First-principles data

| Formula | System | Theory | Remark | Result |
|---|---|---|---|---|
| SiHCl2(ads) → SiCl2(ads) + H(ads) on C54-TiSi2(131) (Si/Ti termination, a < b < c) | - | RPBE//rev-vdW-DF2 | not checked against measurements | ΔE_rxn (species adsorbed separately) -0.33 eV |
| splitting of chemisorbed CH3CHCHC(CH3)O into adsorbed CH3CCHC(CH3)O and a hydrogen adatom on Al-terminated RuAl(100) | - | RPBE//rev-vdW-DF2 | not checked against measurements | ΔE_rxn (species adsorbed separately) 0.91 eV |
| formation of cyclo[C(CHCH)CHCHCHCHCH]* and H* from cyclo[C(CHCH2)CHCHCHCHCH]* on the Ru(0001) facet | - | RPBE//rev-vdW-DF2 | not checked against measurements | ΔE_rxn (species adsorbed separately) -0.18 eV |
| a-SiO2 (4.1 OH/nm²) | reaction O-H* + Ru(C6H6)(chd) → O-Ru(C6H6)(chd·H)* (Ru(C6H6)(chd) = (benzene)(1,3-cyclohexadiene)ruthenium), 1.45 nm² of surface per supercell | ωB97M-V//r2SCAN+rVV10 | not checked against measurements; one patch of a glass that a learned potential made; the slab has a lower form | reaction energy before product desorption, relative to the separated reactants -1.46 eV |
| splitting of chemisorbed CH3OH into adsorbed CH3O and a hydrogen adatom on Si-terminated NbSi2(10-12) | - | optB88-vdW//rev-vdW-DF2 | not checked against measurements | ΔE_rxn (species adsorbed separately) -1.32 eV |
| clean Mo(110) | reaction MoCl5 → MoCl4* + Cl* at a full inhibitor layer of thiophene (bound by thiophene → C4H4S*; 2.6 per nm²), less one molecule per cell,, 1.54 nm² of surface per supercell | optB88-vdW//r2SCAN+rVV10 | not checked against measurements | reaction energy before product desorption, relative to the separated reactants -6.52 eV |
| NH3* dissociation to NH2* and H* on Ir(111) with 1.2 preadsorbed methylcyclopentadienyl groups per nm² | slab area 1.61 × 10⁻¹⁴ cm² per cell | RPBE//rev-vdW-DF2 | not checked against measurements | ΔE_rxn (species adsorbed separately) 0.48 eV |
| surface reaction H2* + F* → HF* + H* on the Al/Ir-terminated IrAl(110) surface | - | RPBE//rev-vdW-DF2 | not checked against measurements | ΔE_rxn (species adsorbed separately) -0.10 eV |
| a-Al2O3 (7.2 OH/nm²) | reaction [C6H5N]H* + Mo(NMe2)4 → [C6H5N]Mo(NMe2)3* + HNMe2 (Mo(NMe2)4 = tetrakis(dimethylamido)molybdenum) at a full inhibitor layer of aniline (bound by aniline + OH* → C6H6N* + H2O; 4.5 per nm²), less one molecule per cell,, 1.11 nm² of surface per supercell | r2SCAN+rVV10 | not checked against measurements; one patch of a glass that a learned potential made; the slab has a lower form | reaction energy before product desorption, relative to the separated reactants 1.27 eV |
| surface reaction BN(ads) → B(ads) + N(ads) on Si-terminated NiSi2(111) | - | optB88-vdW//rev-vdW-DF2 | not checked against measurements | ΔE_rxn (species adsorbed separately) 1.88 eV |
| the reaction CH3CNHCH3* → CH3CNHCH2* + H* on Rh(111) | - | rev-vdW-DF2 | not checked against measurements | ΔE_rxn (species adsorbed separately) 0.01 eV |
| a-Ta2O5 (4.7 OH/nm²) | reaction O-H* + SiMe3(NMe2) → O-SiMe3* + HNMe2 (SiMe3(NMe2) = (dimethylamino)trimethylsilane), 1.27 nm² of surface per supercell | rev-vdW-DF2//r2SCAN+rVV10 | not checked against measurements; one patch of a glass that a learned potential made; the slab has a lower form | reaction energy before product desorption, relative to the separated reactants -1.44 eV; reaction energy from the separated reactants to the separated products -1.03 eV; product desorption energy 0.41 eV |
| surface reaction WF6* + Si* → WF5* + SiF* on the Si-terminated (112) surface of tetragonal WSi2 | - | r2SCAN+rVV10//rev-vdW-DF2 | this method puts whole depositions too far uphill; the surface itself rearranges | ΔE_rxn (species adsorbed separately) -0.65 eV |
| Si(111) with one H bonded to every outermost Si atom | etch step H(g) → H (on its neighbour Si), with none of the surface's bonds parted (the first reaction of H• near the Si-Si back bond of (*Si)3SiH), periodic surface cell, 1.15 nm² in area | rev-vdW-DF2//r2SCAN+rVV10 | not checked against measurements | E(product) − E(separated reactants) -0.59 eV |
| the reaction Al(N(CH3)2)2(Cp)* → Al(N(CH3)2)(Cp)* + N(CH3)2* on Al/Sc-terminated Al3Sc(111) | - | r2SCAN+rVV10//rev-vdW-DF2 | this method puts whole depositions too far uphill | ΔE_rxn (species adsorbed separately) -0.18 eV |
| amorphous Si3N4 with 4.3×10¹⁴ cm⁻² NH2 and 4.3×10¹⁴ cm⁻² NH | reaction Mo(CO)6 → Mo(CO)5* + CO at a full inhibitor layer of butyltrihydroxysilane (bound by Si(nBu)(OH)3 + NH2* → SiC4H11O3* + NH3; 3.4 per nm²), less one molecule per cell,, 1.16 nm² of surface per supercell | rev-vdW-DF2//r2SCAN+rVV10 | not checked against measurements; its edge-sharing tetrahedra may be unusually reactive; one patch of a glass that a learned potential made; the reference layer relaxed to a lower form; the slab has a lower form | reaction energy before product desorption, relative to the separated reactants 0.99 eV; reaction energy from the separated reactants to the separated products 0.78 eV |
| the reaction WO(N(CH3)2)* → W(N(CH3)2)* + O* on W(110) | - | optB88-vdW//rev-vdW-DF2 | this method puts whole depositions too far uphill | ΔE_rxn (species adsorbed separately) 0.43 eV |
| reaction Co(CH3CH(CH2)CH3)Cl* → CoCl* + CH3CH(CH2)CH3* on Al/Co-terminated CoAl(110) | - | r2SCAN+rVV10//rev-vdW-DF2 | this method puts whole depositions too far uphill; the energy of spin polarization is rev-vdW-DF2's; the program warned about an electronic state; the slab's lower magnetic state isn't used | ΔE_rxn (species adsorbed separately) -0.21 eV |
| elementary step CH3CH2CH2C* → CH3CH2CHC* + H* at the N/Ti-terminated (100) surface of TiN | - | rev-vdW-DF2 | not checked against measurements | ΔE_rxn (species adsorbed separately) 0.53 eV |
| Al(CH3)2Cl2(ads) → Al(CH3)Cl2(ads) + CH3(ads) on γ-TiAl(110) with Al termination | - | r2SCAN+rVV10//rev-vdW-DF2 | this method puts whole depositions too far uphill; the slab's lower magnetic state isn't used | ΔE_rxn (species adsorbed separately) -0.25 eV |
| bare Cu(111) | reaction Ru(tmm)(CO)3 → Ru(tmm)(CO)2* + CO* (Ru(tmm)(CO)3 = tricarbonyl(trimethylenemethane)ruthenium) at a full inhibitor layer of ethanol (bound by EtOH → C2H5O* + ½ H2; 4.7 per nm²), less one molecule per cell,, 1.48 nm² cell | r2SCAN+rVV10 | not checked against measurements; the inhibitors move aside, over an unknown barrier | reaction energy before product desorption, relative to the separated reactants -0.63 eV |
| the reaction Ni(iPr-amd)* → Ni(CH3CH(CH3)NC(CH3)NC(CH3)CH3)* + H* on Al/Ni-terminated NiAl(110) | iPr-amd: N,N'-diisopropylacetamidinate | r2SCAN+rVV10//rev-vdW-DF2 | this method puts whole depositions too far uphill | ΔE_rxn (species adsorbed separately) 0.31 eV |
| SiHN(CH3)2* dissociation to SiN(CH3)2* + H* over the hexagonal MoSi2(10-11) surface with Si termination | - | r2SCAN+rVV10//rev-vdW-DF2 | not checked against measurements | ΔE_rxn (species adsorbed separately) -0.34 eV |